Calculated properties

low-density amorphous InGaZnO4 (4.75 g/cm³), O atom (bonded to 2 In and 1 Ga; 3.15 Å from the defect) at an O vacancy holding one H (charge -1; as H on metal; the missing O was bonded to 3 In; nearest metals In at 2.0 Å, In at 2.2 Å, In at 2.3 Å, Ga at 3.2 Å and Zn at 3.6 Å) by HSE06 on r2SCAN geometries (remark: such values missed their lab check; a learned potential made the glass; it may ionize in a larger cell; metals trap two of the electrons, and in HSE06 such forms are almost never as stable as charge +1; the sign means little, as η is near 1) => quadrupole coupling C_Q of ¹⁷O -4.04 MHz
wurtzite AlN co-doped with Ti on 2.08% of cation sites and C on 2.08% of anion sites, stress-free, Al47TiCN47 SQS supercell, one configuration by r2SCAN+rVV10 => longitudinal sound speed along c at open circuit 11.04 km/s
a-InZnO (In:Zn = 5:1), Zn atom (neighbours O at 1.89, 1.90 and 2.12 Å; nearest metal In at 2.88 Å; 1.79 Å from the defect) at an O vacancy (charge +1; the missing O was bonded to 1 In and 2 Zn; nearest metals Zn at 1.8 Å, In at 2.0 Å, Zn at 2.3 Å, In at 3.1 Å and In at 3.6 Å) by r²SCAN (remark: a learned potential made the glass; it may ionize in a larger cell; this form is never the stable one in HSE06) => net s spin on the atom (in its PAW sphere) 0.048 electrons, net p spin on the atom (in its PAW sphere) 0.053 electrons, net d spin on the atom (in its PAW sphere) 0.007 electrons
Mo [Im-3m], in biaxial tension in (110), equal strains in the plane, free along its normal by r²SCAN => distance between the Mo-Mo neighbours that the load stretches most (at 0% biaxial strain) 3.151 Å, distance between the Mo-Mo neighbours that the load stretches most (at 0.8% biaxial strain) 3.177 Å, distance between the Mo-Mo neighbours that the load stretches most (at 2% biaxial strain) 3.214 Å, distance between the Mo-Mo neighbours that the load stretches most (at 4% biaxial strain) 3.277 Å, distance between the Mo-Mo neighbours that the load stretches most (at 6% biaxial strain) 3.340 Å, distance between the Mo-Mo neighbours that the load stretches most (at 8% biaxial strain) 3.404 Å
AlMe3 adsorbed on bare amorphous Al2O3, coverage 0.90 per nm², intact by ωB97M-V//r2SCAN+rVV10 (remark: not checked against measurements; one small patch, and a learned potential made the glass; at best metastable, as a reacted form is lower in r2SCAN+rVV10) => adsorption energy (against half a free Al2Me6 molecule) -2.05 eV
amorphous HfO2 with 6.7×10¹⁴ OH/cm², reaction [C2H5O]* + Hf(NMe2)4 → NMe2* + [C2H5O]Hf(NMe2)3 (Hf(NMe2)4 = tetrakis(dimethylamido)hafnium) at a full inhibitor layer of ethanol (bound by EtOH + OH* → C2H5O* + H2O; 5.9 per nm²), less one molecule per cell,, supercell area 1.19 nm², p_gas = 10 Pa by transition-state theory on rev-vdW-DF2//r2SCAN+rVV10 (remark: not checked against measurements; a higher saddle may lie on the way; an unconfirmed saddle; one patch of a glass that a learned potential made; with estimated vibrations) => log10 of the rate constant of the reaction from the adsorbed state in s⁻¹ (250 °C) -16.6
In-Ga-Zn oxide (amorphous, 2:2:1 metal atomic ratio), O atom (bonded to 2 In and 1 Ga; to 3 In and 1 Ga without the defect; 3.89 Å from the defect) at interstitial H (charge +1; as a hydroxyl; nearest metals In at 2.5 Å, In at 2.7 Å, In at 2.7 Å, In at 2.7 Å and Zn at 2.7 Å) by r²SCAN (remark: not checked against measurements; a learned potential made the glass; includes a lasting rearrangement of the glass; without the cell's charged background, about 0.2 eV higher per unit of positive charge; with the core hole its sign may differ) => initial-state O 1s binding-energy shift (relative to its element's mean in the defect-free film) 0.10 eV, initial-state O 1s binding-energy shift (relative to the same atom without the defect) -0.18 eV
dried amorphous SiO2, with strained, exposed Si and 1.4 free OH per nm², O atom (bonded to C, and to Si of the surface) of intact adsorbed MeCHO, coverage 0.69 per nm² by r2SCAN ΔSCF on r2SCAN+rVV10 geometries (remark: not checked against measurements; one small patch, and a learned potential made the glass; the surface is metastable, as it has a lower form; at best metastable, as a reacted form is lower; less sure, as electrons probably drifted into a level that the hole pulls down) => core-level O 1s binding-energy shift (relative to O bonded to C in gaseous MeCHO) 2.19 eV, final-state (screening) part of the O 1s shift (relative to O bonded to C in gaseous MeCHO) -1.29 eV
4H-SiC, tungsten interstitial (W_i), 4H polytype, neutral, 1e20 defects/cm³, 300 K, relaxation-time approximation by PBEsol (partly with r2SCAN force constants) + T-matrix and Boltzmann transport (remark: the same calculation in r2SCAN missed its lab check; from a small supercell, whose images affect the defect strongly; the force constants are rough) => phonon frequency (below which 50% of the heat is carried) 2.0 THz, phonon mean free path (below which 50% of the heat is carried) 870 nm
amorphous In-Ga-Zn oxide (In:Ga:Zn = 3:1:1), In atom (bonded to 6 O; 3.35 Å from the defect) at an O vacancy holding one H (charge +1; as H on metal; the missing O was bonded to 2 In, 1 Ga and 1 Zn; nearest metals Ga at 1.9 Å, In at 2.4 Å, In at 2.5 Å, Zn at 2.6 Å and In at 3.4 Å) by r²SCAN (remark: not checked against measurements; a learned potential made the glass; without the cell's charged background, about 0.2 eV higher per unit of positive charge; with the core hole its sign may differ) => initial-state In 1s binding-energy shift (relative to its element's mean in the defect-free film) 0.00 eV, initial-state In 1s binding-energy shift (relative to the same atom without the defect) -0.07 eV
Al vacancy on Al/Ni-terminated D513 Ni2Al3(01-11), bulk-terminated, minimum-surface-energy termination by r2SCAN + transition-state theory with r2SCAN vibrations (remark: this method missed its lab check on pure metals' adatoms; its lowest form is Ni vacancy plus Ni on Al's site; a lower form of the defect may exist; this ideal face wouldn't be stable in equilibrium) => log10 of the defect's own diffusion coefficient in cm²/s at 300 °C (across [100]) -14.9, log10 of the surface mass-transport diffusivity δD in cm³/s at 100 °C (across [100], stoichiometric crystal) -50.2, log10 of the surface mass-transport diffusivity δD in cm³/s at 300 °C (across [100], stoichiometric crystal) -35.6, log10 of the surface mass-transport diffusivity δD in cm³/s at 400 °C (across [100], stoichiometric crystal) -31.6
OH⁻-induced Si-Si cleavage in water of the SiH2-SiH2 linkage in the cyclic a-Si model cluster SiH2(SiH2)5, associative attack at 1 molar etchant, with 3 more water molecules included explicitly by r2SCAN-D4/SMD//B3LYP-D4 (remark: this method missed its lab check) => Gibbs energy barrier at 25 °C (largest rise from the reactants or any minimum reached first) 53.0 kJ/mol, log10 of the Eyring rate per bond in s⁻¹ (25 °C, 1 mol/L of etchant) 3.5
single Hf adatom on uncoated TiN(100) by r2SCAN+rVV10 (remark: this method missed its lab check on metal adatoms; the program warned about an electronic state) => adsorption energy from the free atom (negative if bound) -3.868 eV
the gas-phase dissociative ionization e⁻ + PMe2(SMe) → PMe2 + SMe⁺ + 2 e⁻ by r2SCAN-D4//ωB97X-D3(BJ) (remark: not checked against measurements) => thermochemical threshold energy at 0 K 11.78 eV
Cl_O in amorphous In-Zn oxide (In:Zn = 1:2), average over sites by r²SCAN (remark: a learned potential made the glass; not checked against measurements; the sites that gave a value needn't be typical) => reaction energy of filling the O vacancy (negative if favourable) (from ½Cl2, charge 0 when empty and +1 when filled, Fermi level at the conduction band minimum) -2.18 eV, reaction energy of filling the O vacancy (negative if favourable) (from ½Cl2, charge +2 when empty and +1 when filled, Fermi level at the conduction band minimum) -1.74 eV
La3Ni2B2N3 [I4/mmm], r2SCAN structure by HSE06 + Boltzmann transport with a constant relaxation time (remark: the same calculation in r2SCAN missed its lab check on Hall coefficients for a constant mean free path; so anisotropic that a polycrystal's value can lie far from the mean) => ordinary weak-field Hall coefficient at 295 K (negative if electron-like) (field along a) -4.26 ×10⁻¹⁰ m³/C, ordinary weak-field Hall coefficient at 295 K (negative if electron-like) (field along c) -1.40 ×10⁻¹⁰ m³/C, ordinary weak-field Hall coefficient at 295 K (negative if electron-like) (averaged over directions) -3.31 ×10⁻¹⁰ m³/C
interstitial Ti inside the layer in free-standing monolayer 2H-WSe2 by HSE06 (remark: the same atoms are lower as another defect; such values missed their lab check) => transition level above valence band (-1/-2) 2.48 eV, transition level below conduction band (-1/-2) -0.40 eV, transition level relative to the vacuum level (-1/-2) -2.99 eV
isolated neutral Ne–Sc atom pair, lowest electronic state found, interaction energy divided by the bare nuclear Coulomb repulsion by scalar-relativistic r2SCAN (remark: not checked against measurements) => screening function (1.5 Å apart) 0.00274, screening function (1.6 Å apart) 0.00185, screening function (1.8 Å apart) 0.000869, screening function (2 Å apart) 0.000464, screening function (2.2 Å apart) 0.000298, screening function (2.4 Å apart) 0.000198
Σ3 (112)[1-10] symmetric tilt grain boundary in fcc Ir by PBEsol + Landauer transport (remark: the same calculation in r2SCAN missed its lab check) => specific resistance 0.567 fΩ m², mean electron reflection probability 53.3 %, Landauer conductance per area 0.9393 ×10¹⁵ S/m²
the aqueous conversion of [Ti(C2H3O2)(OH)3(H2O)] (distorted octahedral, singlet, ligand bound by 2 carboxyl O) to [Ti(C2H3O2)(OH)3] (trigonal bipyramidal, singlet, ligand bound by 2 carboxyl O), balanced by liquid water; ligand, in any protonation state: acetate by r2SCAN-D4/SMD//B3LYP-D4 with no outer waters (remark: not checked against measurements) => standard Gibbs energy change at 25 °C 6.6 kJ/mol
CH3CH2O adsorbate on Ru(0001) precovered with ethylcyclopentadienyl at an areal density of 1.9 nm⁻², in-plane cell area 1.59 nm² by rev-vdW-DF2 => shortest bond from adsorbate O to surface Ru 2.17 Å, longest C-H bond length within the adsorbate 1.11 Å, C-C bond length within the adsorbate 1.52 Å, C-O bond length within the adsorbate 1.43 Å
gas-phase reaction BMe2(NMe2) → BHMe2 + MeN=CH2 by ωB97M(2)//PBE0-D3(BJ) (remark: not checked against measurements) => activation enthalpy at 298 K (one step) 248.7 kJ/mol
ordered In0.125Al0.875N [Cm, monoclinic], substitutional chromium on the aluminum site (CrAl), chemically ordered alloy, 4b site, 4 N neighbors, mean bond length 1.89 Å by r2SCAN with HSE06 band edges (remark: a charge may not be stable; this method missed its lab check) => highest stable charge 3 e
Si, divacancy (VSi–VSi), charge -1, spin 1/2, about Cs symmetry, nucleus: Si with 3 Si at 2.36 to 2.40 Å, 3.58 Å from the atom with the most spin, mean of 2 alike by HSE06 (remark: the ground state is unsure; may not be the lowest state of this charge; may be spin-contaminated; not the lowest state that a search found; the isotropic part lacks core polarization) => isotropic ²⁹Si hyperfine coupling a -389 MHz, axial ²⁹Si hyperfine coupling b (A∥ = a + 2b) -20.4 MHz
elementary step SiClN(CH3)2* → N(CH3)2* + SiCl* on Ni-terminated δ-phase Ni2Si(100) (b < a < c setting) by harmonic transition-state theory on optB88-vdW//rev-vdW-DF2 (remark: the same calculation in rev-vdW-DF2 missed its lab check on barriers) => log10 of the forward rate constant in s⁻¹ (200 °C) 2.7, log10 of the forward rate constant in s⁻¹ (300 °C) 4.5, log10 of the forward rate constant in s⁻¹ (400 °C) 5.8, log10 of the backward rate constant in s⁻¹ (300 °C, per site at unit coverages) 7.2
the gas-phase dissociative ionization e⁻ + MgCp(SMe) → MgCp⁺ + SMe + 2 e⁻ by ωB97M-V//ωB97X-D3(BJ) (remark: not checked against measurements) => thermochemical threshold energy at 0 K 9.77 eV
In-Ga-Zn oxide (amorphous, 5:1:3 metal atomic ratio), O atom (neighbours Ga at 1.82 Å (which has 4 O), Ga at 1.87 Å (3 O), Zn at 2.04 Å (5 O); 3.13 Å from the defect) at an O vacancy (charge 0; the missing O was bonded to 1 Ga and 2 Zn; nearest metals Ga at 1.6 Å, Zn at 1.7 Å, Zn at 1.8 Å, In at 3.0 Å and Ga at 3.4 Å) by r2SCAN ΔSCF (remark: not checked against measurements; a learned potential made the glass) => core-level O 1s binding-energy shift (relative to its element's mean in the defect-free film) 0.07 eV
oxygen vacancy (V_O) in amorphous indium gallium oxide with In:Ga = 3:1, simulation cell of 180 atoms, sample ID 2, Fermi level at the conduction band bottom, energies vs. ½O2 by HSE06 (remark: a learned potential made the glass; not checked against measurements) => lowest formation energy plus long-range migration barrier (charge +2) 3.00 eV
CNH2 adsorption on Si-terminated MnP-type RhSi(011), axes ordered b < a < c by rev-vdW-DF2 => net Bader charge on the adsorbate -0.51 e, work function change on adsorption (one adsorbate per 1.58 nm²) -0.66 eV, highest harmonic wavenumber of the adsorbate 3461 cm-1
thermal AB-cycle ALD of RuAl (A = Ru3(CO)12, B = Al(C2H5)3) on Al-terminated RuAl(100), doses: 10 Pa for 2 s then 100 Pa for 10 s, with 5 s purges by a mean-field microkinetic model on rev-vdW-DF2 (worse than guessing on published processes) (remark: this model missed its lab check; growth from the precursor alone may be false; the model has no sink for the precursor's carbon, so any that stays limits growth; no growth of RuAl, with solid Al2O3 favoured; that may be false, as this functional puts deposition too far uphill; the co-reactant alone keeps depositing its own metal) => net Al growth per cycle (300 °C) 0.00 atoms/nm², net Ru growth per cycle (300 °C) 0.00 atoms/nm²
anatase TiO2 [I41/amd], Cu on Ti's site, charge +2, spin 5/2, about Cs symmetry, nucleus: O with 1 Cu at 1.96 Å and 2 Ti at 2.10 to 2.32 Å, 1.96 Å from the atom with the most spin by HSE06 (remark: a lower, rearranged state exists) => isotropic ¹⁷O hyperfine coupling a -20.3 MHz, axial ¹⁷O hyperfine coupling b (A∥ = a + 2b) -24.4 MHz, quadrupole coupling eQVzz/h of ¹⁷O -13.6 MHz, field-gradient asymmetry η 0.54, net spin on the atom (in its Voronoi cell) 1.025 electrons, net s spin on the atom (in its PAW sphere) 0.020 electrons
a shorted capacitor of tetragonal (P4mm) BaTiO3 (001) between RuO2-ended SrRuO3(001) electrodes, 17 cation planes thick, ending in BaO, cubic perovskite SrRuO3 strained to fit the film, abrupt single-domain model, with Pb in place of all the outermost cations at its top interface, polarized away from the top interface by HSE06 band edges on the r2SCAN+rVV10 line-up (remark: this method missed its lab check; a band edge is near the Fermi level in r2SCAN+rVV10, so carriers may spill into the film) => electron barrier (interface that the polarization points away from) 1.32 eV, electron barrier (interface that the polarization points toward) 0.64 eV, hole barrier (interface that the polarization points away from) 2.00 eV, hole barrier (interface that the polarization points toward) 2.67 eV